Computed values

Task: estimate the PBEsol result for a neutral Al-on-Pd antisite (8-fold site) in Mg3Pd4Al2 (space group P-3m1) (36-atom cell).
Answer: average DOS within approximately ±0.4 eV of the Fermi level 0.323 states/eV per atom

Task: estimate the PBEsol result for MnRuRhSi (space group F-43m).
Answer: average DOS within approximately ±0.4 eV of the Fermi level 0.519 states/eV per atom, spin polarization near the Fermi level 88.48 % and maximum local spin moment 3.253 Bohr magnetons

Q: What does HSE12 give for the neutral Al vacancy in La6Al2O (space group Fm-3m) (36-atom cell)?
A: The average DOS within approximately ±0.4 eV of the Fermi level is 0.717 states/eV per atom.

Q: What does MS-B86bl give for HfTaSe2Te2 (space group C2/m)?
A: The average DOS within approximately ±0.4 eV of the Fermi level is 0.453 states/eV per atom.